| Compound | Case | Functional | Remark | Log10 of the net rate per site in s⁻¹, ignoring competing reactions (150 °C) | Log10 of the net rate per site in s⁻¹, ignoring competing reactions (250 °C) | Log10 of the net rate per site in s⁻¹, ignoring competing reactions (350 °C) | Log10 of the net rate per site in s⁻¹, ignoring competing reactions (450 °C) |
|---|---|---|---|---|---|---|---|
| OH-terminated wz-CoO(0001), 5.7 bridge-bonded OH per nm², a model for cobalt's native oxide | reaction C4H12NOSi* + H2 → C4H13NOSi + H* at a full inhibitor layer of bis(dimethylamino)dimethylsilane (bound by SiMe2(NMe2)2 + H* → SiC4H12N* + C2H7N; 2.8 per nm²), supercell area 1.40 nm², p_gas = 10 Pa | transition-state theory on HSE06-D3(BJ)//r2SCAN+rVV10 | r2SCAN+rVV10 missed its lab check on layers' densities and losses | -11.0 | -7.0 | -4.3 | -2.7 |